Q: What does DFT-HSE06 give for K2P2Sn in Ibam?
A: The theoretical least direct gap is 2.31 eV.

Task: estimate the DFT-HSE06 result for GaSiTe in R-3m.
Answer: theoretical least direct gap 1.71 eV and theoretical band gap with spin-orbit coupling 1.29 eV